Within r²SCAN, UNCl (P4/nmm, No. 129) is found to have a C<sub>11</sub> of 184 GPa, a C<sub>12</sub> of 65.5 GPa, a C<sub>13</sub> of 55.4 GPa, a C<sub>33</sub> of 91.5 GPa, a C<sub>44</sub> of 35.4 GPa and a C<sub>66</sub> of 96.2 GPa.
Mg<sub>2</sub>ZnO<sub>3</sub> (P-3m1, No. 164) was studied in r²SCAN, where its C<sub>11</sub> equals 337 GPa, its C<sub>12</sub> equals 100 GPa, its C<sub>13</sub> equals 86.7 GPa, its C<sub>33</sub> equals 352 GPa, its C<sub>44</sub> equals 87.4 GPa and its C<sub>14</sub> equals -26.2 GPa.
BaLaGaO<sub>4</sub> (P2<sub>1</sub>/m, No. 11) was studied in r²SCAN (remark: elastically unstable), where its C<sub>11</sub> equals 125 GPa, its C<sub>12</sub> equals 30.3 GPa, its C<sub>13</sub> equals 52.3 GPa, its C<sub>22</sub> equals 79.8 GPa, its C<sub>23</sub> equals 34.3 GPa and its C<sub>33</sub> equals 152 GPa.
Within r2SCAN+U, Mn<sub>3</sub>OF<sub>5</sub> (C2/m, No. 12) is found to have a C<sub>11</sub> of 168 GPa, a C<sub>12</sub> of 48.0 GPa, a C<sub>13</sub> of 105 GPa, a C<sub>22</sub> of 177 GPa, a C<sub>23</sub> of 54.0 GPa and a C<sub>33</sub> of 175 GPa.
Ba<sub>2</sub>MgAg<sub>2</sub> (C2/m, No. 12) was studied in r²SCAN, where its C<sub>44</sub> equals 13.7 GPa, its C<sub>55</sub> equals 10.9 GPa, its C<sub>66</sub> equals 15.1 GPa, its C<sub>15</sub> equals -1.4 GPa, its C<sub>25</sub> equals 0.5 GPa and its C<sub>35</sub> equals -3.6 GPa.
Pd<sub>4</sub>PtBi<sub>2</sub> (C2/m, No. 12) was studied in r²SCAN, where its C<sub>44</sub> equals 49.6 GPa, its C<sub>55</sub> equals 30.6 GPa, its C<sub>66</sub> equals 36.2 GPa, its C<sub>15</sub> equals 4.4 GPa, its C<sub>25</sub> equals -7.1 GPa and its C<sub>35</sub> equals 9.3 GPa.
InGeSe (R-3m, No. 166) was studied in r2SCAN+rVV10, where its C<sub>11</sub> equals 90.1 GPa, its C<sub>12</sub> equals 27.3 GPa, its C<sub>13</sub> equals 14.2 GPa, its C<sub>33</sub> equals 44.9 GPa, its C<sub>44</sub> equals 12.4 GPa and its C<sub>14</sub> equals -1.3 GPa.
Within r²SCAN, Y<sub>5</sub>NbRu<sub>6</sub> (Immm, No. 71) is found to have a C<sub>11</sub> of 210 GPa, a C<sub>12</sub> of 75.9 GPa, a C<sub>13</sub> of 116 GPa, a C<sub>22</sub> of 242 GPa, a C<sub>23</sub> of 79.8 GPa and a C<sub>33</sub> of 208 GPa.
Within r²SCAN, BaGa<sub>2</sub>SiS<sub>6</sub> (P1, No. 1) is found to have a C<sub>45</sub> of 3.7 GPa, a C<sub>46</sub> of 0.8 GPa and a C<sub>56</sub> of 4.5 GPa.
BaBiVO<sub>5</sub> (P-1, No. 2) was studied in r²SCAN, where its C<sub>45</sub> equals 8.7 GPa, its C<sub>46</sub> equals -0.5 GPa and its C<sub>56</sub> equals 8.8 GPa.
Mg4In2Ga3 (C2/m) was studied in r²SCAN, where its C<sub>46</sub> equals 1.0 GPa.
SrIn<sub>2</sub>Ga (Amm2, No. 38) was studied in r²SCAN (remark: elastically unstable), where its C<sub>44</sub> equals 20.5 GPa, its C<sub>55</sub> equals -20.4 GPa and its C<sub>66</sub> equals 23.5 GPa.
AgZn3 (P-6m2) was studied in r²SCAN, where its C<sub>11</sub> equals 135 GPa, its C<sub>12</sub> equals 79.0 GPa, its C<sub>13</sub> equals 72.1 GPa, its C<sub>33</sub> equals 173 GPa and its C<sub>44</sub> equals 47.1 GPa.
Within r2SCAN+rVV10, SrBiAuTe3 (P21/m) is found to have a C<sub>46</sub> of -0.3 GPa.
HfNbGaC (P-3m1, No. 164) was studied in r²SCAN, where its C<sub>11</sub> equals 324 GPa, its C<sub>12</sub> equals 84.6 GPa, its C<sub>13</sub> equals 100 GPa, its C<sub>33</sub> equals 286 GPa, its C<sub>44</sub> equals 120 GPa and its C<sub>14</sub> equals 2.1 GPa.
Within r²SCAN, CaRh<sub>2</sub>Zn<sub>3</sub> (P6/mmm, No. 191) is found to have a C<sub>11</sub> of 137 GPa, a C<sub>12</sub> of 70.0 GPa, a C<sub>13</sub> of 98.6 GPa, a C<sub>33</sub> of 234 GPa and a C<sub>44</sub> of 60.5 GPa.
Within r2SCAN+U, perovskite TlCrO<sub>3</sub> is found to have a C<sub>11</sub> of 335 GPa, a C<sub>12</sub> of 118 GPa, a C<sub>13</sub> of 156 GPa, a C<sub>22</sub> of 298 GPa, a C<sub>23</sub> of 131 GPa and a C<sub>33</sub> of 329 GPa.
TaV<sub>5</sub>Mo<sub>6</sub> (Immm, No. 71) was studied in r²SCAN, where its C<sub>11</sub> equals 314 GPa, its C<sub>12</sub> equals 161 GPa, its C<sub>13</sub> equals 228 GPa, its C<sub>22</sub> equals 391 GPa, its C<sub>23</sub> equals 159 GPa and its C<sub>33</sub> equals 325 GPa.
Nd<sub>2</sub>Zn<sub>17</sub> (R-3m, No. 166) was studied in r²SCAN, where its C<sub>11</sub> equals 177 GPa, its C<sub>12</sub> equals 56.7 GPa, its C<sub>13</sub> equals 43.0 GPa, its C<sub>33</sub> equals 188 GPa, its C<sub>44</sub> equals 61.3 GPa and its C<sub>14</sub> equals -2.1 GPa.
MnRhVSe<sub>4</sub> (P1, No. 1) was studied in r²SCAN, where its C<sub>45</sub> equals 2.5 GPa, its C<sub>46</sub> equals 0.6 GPa and its C<sub>56</sub> equals 8.5 GPa.
Within r2SCAN+rVV10, Ca<sub>5</sub>SnSe<sub>6</sub> (C2/m, No. 12) is found to have a C<sub>46</sub> of 13.1 GPa.
Within r²SCAN, LaFeRu (Imma) is found to have a C<sub>11</sub> of 147 GPa, a C<sub>12</sub> of 80.3 GPa, a C<sub>13</sub> of 115 GPa, a C<sub>22</sub> of 173 GPa, a C<sub>23</sub> of 88.7 GPa and a C<sub>33</sub> of 138 GPa.
Ca<sub>2</sub>Ru<sub>3</sub>O<sub>8</sub> (C2/m, No. 12) was studied in r²SCAN, where its C<sub>11</sub> equals 193 GPa, its C<sub>12</sub> equals 86.3 GPa, its C<sub>13</sub> equals 90.2 GPa, its C<sub>22</sub> equals 270 GPa, its C<sub>23</sub> equals 111 GPa and its C<sub>33</sub> equals 200 GPa.
Within r²SCAN, V<sub>2</sub>Ir<sub>9</sub>Pt (P4/mmm, No. 123) is found to have a C<sub>11</sub> of 552 GPa, a C<sub>12</sub> of 248 GPa, a C<sub>13</sub> of 236 GPa, a C<sub>33</sub> of 561 GPa, a C<sub>44</sub> of 236 GPa and a C<sub>66</sub> of 276 GPa.
Within r2SCAN+rVV10, PtAsSe<sub>4</sub> (C2/m, No. 12) is found to have a C<sub>44</sub> of 43.9 GPa, a C<sub>55</sub> of 24.7 GPa, a C<sub>66</sub> of 12.2 GPa, a C<sub>15</sub> of -21.4 GPa, a C<sub>25</sub> of 0.3 GPa and a C<sub>35</sub> of -23.5 GPa.
Within r²SCAN, CrNiIr (P21/m) is found to have a C<sub>44</sub> of 82.6 GPa, a C<sub>55</sub> of 111 GPa, a C<sub>66</sub> of 104 GPa, a C<sub>15</sub> of 11.8 GPa, a C<sub>25</sub> of -8.3 GPa and a C<sub>35</sub> of 0.2 GPa.
Mg<sub>2</sub>CoN<sub>2</sub> (C2/m, No. 12) was studied in r²SCAN, where its C<sub>46</sub> equals -1.8 GPa.
Sc5Ga4 (C2/m) was studied in r²SCAN, where its C<sub>46</sub> equals -1.7 GPa.
Within r²SCAN, Sc<sub>6</sub>ZnAl<sub>5</sub> (Cmmm, No. 65) is found to have a C<sub>44</sub> of 96.7 GPa, a C<sub>55</sub> of 97.4 GPa and a C<sub>66</sub> of 13.5 GPa.
Se (C2/m, No. 12) was studied in r2SCAN+rVV10, where its C<sub>44</sub> equals 42.3 GPa, its C<sub>55</sub> equals 21.2 GPa, its C<sub>66</sub> equals 10.7 GPa, its C<sub>15</sub> equals 3.1 GPa, its C<sub>25</sub> equals -15.8 GPa and its C<sub>35</sub> equals -10.0 GPa.
Within r2SCAN+U, Mg<sub>10</sub>FeO<sub>11</sub> (P-1, No. 2) is found to have a C<sub>24</sub> of 3.4 GPa, a C<sub>25</sub> of -8.5 GPa, a C<sub>26</sub> of 16.4 GPa, a C<sub>34</sub> of 1.6 GPa, a C<sub>35</sub> of 17.1 GPa and a C<sub>36</sub> of -4.7 GPa.
Within r²SCAN, InNbTeO<sub>5</sub>(TeO<sub>3</sub>) (Pca2<sub>1</sub>, No. 29) is found to have a C<sub>11</sub> of 144 GPa, a C<sub>12</sub> of 33.3 GPa, a C<sub>13</sub> of 60.6 GPa, a C<sub>22</sub> of 121 GPa, a C<sub>23</sub> of 32.0 GPa and a C<sub>33</sub> of 200 GPa.